Simulation summary

- cleavage of hydrogen from surface-bound AlH2F, with AlHF and H both staying adsorbed, on Al3Ti(110) terminated by aluminum: optB88-vdW//rev-vdW-DF2 (remark: the same calculation in rev-vdW-DF2 missed its lab check) activation energy from the adsorbed reactant 0.41 eV, TS energy vs. gas-phase reactant -1.38 eV